Task: estimate the r²SCAN, intrinsic part, bands filled at 300 K result for Ta2B (I4/mcm, tetragonal).
Answer: r²SCAN intrinsic SHC for a spin current polarized along its flow direction 16 ħ/e S/cm and spin Hall conductivity σ_SH from the r2SCAN meta-GGA -838 ħ/e S/cm

Q: What does r²SCAN+rVV10 give for the (001) Ba2OTe surface (P4/nmm, tetragonal)?
A: The specific surface energy is 0.2 J m⁻².

Task: estimate the HSE06 result for Bi4SiTe7 (P-3m1, trigonal) (remark: without spin-orbit coupling).
Answer: computed energy gap 1.0 eV

Task: estimate the rev-vdW-DF2 result for LaInO (P4/nmm, tetragonal).
Answer: net magnetization 0.0 Bohr magnetons per atom

Task: estimate the r²SCAN result for AgBiOSe (P4/nmm, tetragonal).
Answer: crystallographic density D_x 8.96 g/cm^3, energy relative to competing phases -8 meV per atom and cohesive energy per atom 3.34 eV atom⁻¹

Task: estimate the r²SCAN+rVV10 result for CdMnGa4S8 (P-4, tetragonal).
Answer: volume per atom 22 Å³ per atom

Q: What does r²SCAN+rVV10 give for CsHS3 (P2_1, monoclinic)?
A: The crystallographic density D_x is 2.87 g/cm^3, the energy relative to competing phases is 29 meV per atom and the cohesive energy per atom is 3.04 eV atom⁻¹.

Task: estimate the HSE06+D3 result for Ag2GeTeS2 (Cmc2_1, orthorhombic).
Answer: frequency of the highest optical mode at Γ calculated with the HSE06 hybrid functional, neglecting LO–TO splitting 427 cm⁻¹, fraction of the total IR intensity in the strongest line (HSE06) 29 %, band strength A of the most intense infrared absorption with the HSE06 hybrid functional 342 km/mol per formula unit, ΣI_IR/V (all modes, HSE06) 8.19 km/mol per Å³ and strongest IR-active phonon frequency from the HSE06 hybrid functional 427 cm⁻¹

Task: estimate the Meep, on r²SCAN result for ZrNb2C3 (P-3m1, trigonal).
Answer: extinction ratio of the wire-grid polariser at a wavelength of 365 nm 38.1 dB and transmission of the wire grid at 365 nm 60 %

Q: What does r²SCAN+rVV10 give for TlSe-type TlInS2?
A: The crystallographic density D_x is 6.29 g/cm^3, the energy relative to competing phases is 30 meV per atom and the cohesive energy per atom is 3.47 eV atom⁻¹.

Q: What does r²SCAN give for MgTi2Te4 (C2/m, monoclinic)?
A: The elastic shear modulus is 28 GPa and the tensile modulus is 69 GPa.

Q: What does r²SCAN give for Sr2GaGeN (P2_1/m, monoclinic)?
A: The crystallographic density D_x is 4.71 g/cm^3, the energy relative to competing phases is -57 meV per atom and the cohesive energy per atom is 3.83 eV atom⁻¹.

Task: estimate the r²SCAN result for the (22-1) M-LiTa3O8 surface.
Answer: specific surface energy 1.0 J m⁻²

Task: estimate the HSE06 result for KCaBiCl6 (P21).
Answer: computed minimum direct band gap 5.03 eV, crystallographic density D_x 2.91 g/cm^3 and energy relative to competing phases 37 meV per atom

Task: estimate the r²SCAN+U result for Mg2VWO6 (P1).
Answer: elastic shear modulus 96 GPa and tensile modulus 247 GPa

Task: estimate the r²SCAN result for HfNbN2 (P4/mmm, tetragonal).
Answer: computed energy gap 0.0 eV

Task: estimate the Boltzmann equation in r²SCAN, with Sn's mass set to 72.6 result for chalcopyrite CdSnP2 (I-42d, tetragonal) (temperature: 300, mass of: Sn, mass: 72.6).
Answer: wave-like tunneling fraction of the lattice thermal conductivity at 300 K from the Boltzmann transport equation in r2SCAN with the mass of one element altered 1.29 %, relative weight of four-phonon processes in the scattering of heat-conducting phonons at 300 K after changing the mass of one atomic species (r2SCAN Boltzmann transport) 14.4 %, phonon mean free path at 50% cumulative lattice thermal conductivity at 300 K (BTE, r2SCAN, one element's mass changed) 319.8 nm, r2SCAN phonon thermal conductivity in the a direction at 300 K from Boltzmann transport theory with one element's mass artificially altered 13.27 W/mK, r2SCAN lattice thermal conductivity κ_lat in the b direction at 300 K from the Boltzmann transport equation with one element's mass altered 13.27 W/mK and c-axis lattice thermal conductivity at 300 K from the Boltzmann transport equation in r2SCAN with the atomic mass of one element altered 13.36 W/mK

Q: What does r²SCAN give for CdAlSbSe (R3m, rhombohedral)?
A: The κ_L along the highest-κ direction at 300 K (r2SCAN, BTE) is 9.24 W/mK.

Q: What does GGA-PBEsol give for YMgIn (P-62m)?
A: The line resistivity at 8 nm linewidth and 300 K (square cross-section) is 49.5 μΩ-cm.

Q: What does HSE06 give for ordered Mg0.2Zn0.8Te (I-4, tetragonal) (temperature: 300)?
A: The κ_L along c at 300 K (HSE06, phonon BTE) is 14.04 W/mK.

Task: estimate the r²SCAN result for Tl2SiSe3 (P-1, triclinic).
Answer: elastic shear modulus 7 GPa and tensile modulus 18 GPa

Task: estimate the r²SCAN+rVV10 result for the (10-1) Sr2SiS4 surface (P2_1, monoclinic).
Answer: IP 4.7 eV

Task: estimate the r²SCAN result for Sc2Ti3Ge4 (P21/c).
Answer: CIELAB a* − b* -2.9

Task: estimate the r²SCAN result for τ-Ti3Co20B6.
Answer: elastic shear modulus 121 GPa and tensile modulus 310 GPa

Q: What does GGA-PBEsol give for LaAu3In4 (P4/mmm, tetragonal)?
A: The computed energy gap is 0.0 eV.

Q: What does r²SCAN give for the (131) surface of NdNiGe2 (Cmcm) (no spin)?
A: The workfunction is 3.9 eV.

Task: estimate the r²SCAN result for the (110) MgCd2S3 surface (Cmc2_1, orthorhombic).
Answer: specific surface energy 0.5 J m⁻²

Task: estimate the Boltzmann equation in r²SCAN+U result for FeB2O4 (P-1, triclinic) (remark: without scattering by spins).
Answer: lattice thermal conductivity anisotropy κ_max/κ_min at 300 K (r2SCAN+U) 2.26, lowest directional κ_L at 300 K (r²SCAN+U) 8.27 W/mK and orientation-averaged phonon thermal conductivity at T = 300 K from r²SCAN+U Boltzmann transport calculations 13.12 W/mK

Q: What does r²SCAN+U+rVV10 give for Na3MoO4 (Pmn2_1, orthorhombic)?
A: The volume per atom is 14 Å³ per atom.

Task: estimate the r²SCAN result for Ti2CS MAX phase.
Answer: width of the energy window where the principal components of Re ε differ in sign 0.00 eV, chroma C* 12, lightness L* 73, colour coordinate a* 2, CIELAB yellow-blue coordinate b* 12 and minimum ħω_p over polarizations 2.44 eV

Task: estimate the r²SCAN, for the best-conducting or the mean polarisation result for Ca2Ni2Cu (Immm, orthorhombic).
Answer: lowest plasmon resonance energy (max-conductivity or avg. polarization) 7.62 eV

Q: What does DD-r²SCANH with spin-orbit coupling give for CdSiP2 (I-42d)?
A: The lowest direct band-to-band transition energy minus band gap in DD-r2SCANH is 0.00 eV.